Calculated properties

H diffusion along the coincidence interface of Ru(0001) with Ti(0001), matched at 16:13 surface cells, rotated by 13.9°, Ti strained by 2.2% and 2.2% | DFT (PBEsol) (remark: the same calculation in r2SCAN missed its lab check; an idealized interface; the defect probably lies lower away from the interface) | energy of the H interstitial relative to the lowest-energy H configuration there 0.00 eV